A Br atom (bonded to Al; accepting an H bond from O; one of 2 alike) of intact adsorbed AlBr3 on low-cristobalite SiO2 (101) facet terminated by single silanols at 4.9/nm² (θ = 0.61 nm⁻²) was studied in r2SCAN on r2SCAN+rVV10 geometries, where its ground-state Bader charge of Br equals -0.76 e, its Br Bader charge (core-hole state, incl. hole charge) equals 0.04 e, its Bader electron gain ΔN of the adsorbate in response to core ionization (overestimates the transferred charge) equals 0.08 and its full span of initial-state Br 3d5/2 XPS shifts within the set of like atoms (highest − lowest) equals 0.12 eV. A Br atom (no bond to the surface; accepting 2 H bonds from O) of reacted HBr (split into Br (with no bond to the surface) and H (on O)) on O-terminated TiN(111) (1 ML of O on the sites of the next N layer, with H on one third of the O atoms) (θ = 1.08 nm⁻²) was studied in r2SCAN on r2SCAN+rVV10 geometries (remark: an idealized termination; other products may be lower), where its ground-state Bader charge of Br equals -0.64 e, its Br Bader charge (core-hole state, incl. hole charge) equals 0.07 e and its Bader electron gain ΔN of the adsorbate in response to core ionization (overestimates the transferred charge) equals 0.29. Within r2SCAN on r2SCAN+rVV10 geometries, a Br atom (bonded to Hf, and to 3 Ru of the surface; one of 2 alike) of intact adsorbed HfBr4 on bare Ru(0001) (coverage 0.99 per nm²) is found to have a ground-state Bader charge of Br of -0.47 e, a Br Bader charge (core-hole state, incl. hole charge) of -0.02 e and a Bader electron gain ΔN of the adsorbate in response to core ionization (overestimates the transferred charge) of 0.67. Within r2SCAN on r2SCAN+rVV10 geometries, a Br atom (bonded to Si of the surface; one of 2 alike) of reacted Br2 (split into 2 × Br (on Si)) on p(2×2) asymmetric-dimer reconstruction of clean Si(100) (θ = 0.85 nm⁻²) (remark: other products may be lower) is found to have a ground-state Bader charge of Br of -0.67 e, a Br Bader charge (core-hole state, incl. hole charge) of 0.03 e, a Bader electron gain ΔN of the adsorbate in response to core ionization (overestimates the transferred charge) of 0.27 and a full span of initial-state Br 3d5/2 XPS shifts within the set of like atoms (highest − lowest) of 0.16 eV. Within r2SCAN on r2SCAN+rVV10 geometries, a Br atom (bonded to Si of the surface; one of 2 alike) of reacted Br2 (split into 2 × Br (on Si)) on bare Pnma-NiSi(010) (shortest cell edge along b) (θ = 0.89 nm⁻²) (remark: the thin slab distorts; the surface is metastable, as it has a lower form; other products may be lower) is found to have a ground-state Bader charge of Br of -0.67 e, a Br Bader charge (core-hole state, incl. hole charge) of -0.04 e and a Bader electron gain ΔN of the adsorbate in response to core ionization (overestimates the transferred charge) of 0.40. A Br atom (bonded to Hf, and to 2 Cu of the surface; one of 2 alike) of intact adsorbed HfBr4 on bare Cu(111) (coverage 1.14 per nm²) was studied in r2SCAN on r2SCAN+rVV10 geometries, where its ground-state Bader charge of Br equals -0.56 e, its Br Bader charge (core-hole state, incl. hole charge) equals -0.01 e and its Bader electron gain ΔN of the adsorbate in response to core ionization (overestimates the transferred charge) equals 0.63. A Br atom (bonded to Si and Co of the surface) of reacted HBr (split into Br (on Co and Si) and H (on Co)) on bare CoSi2(111) slab whose topmost trilayer is Si–Co–Si (θ = 0.91 nm⁻²) was studied in r2SCAN on r2SCAN+rVV10 geometries (remark: other products may be lower), where its ground-state Bader charge of Br equals -0.53 e, its Br Bader charge (core-hole state, incl. hole charge) equals -0.02 e and its Bader electron gain ΔN of the adsorbate in response to core ionization (overestimates the transferred charge) equals 0.49. Within r2SCAN on r2SCAN+rVV10 geometries, a Br atom (bonded to 2 Ir of the surface; accepting an H bond from O) of reacted HBr (split into Br (on Ir) and H (on O)) on 0.25 ML O(fcc)/Ir(111)-(2×2) (θ = 0.98 nm⁻²) (remark: other products may be lower) is found to have a ground-state Bader charge of Br of -0.26 e, a Br Bader charge (core-hole state, incl. hole charge) of 0.09 e and a Bader electron gain ΔN of the adsorbate in response to core ionization (overestimates the transferred charge) of 0.65.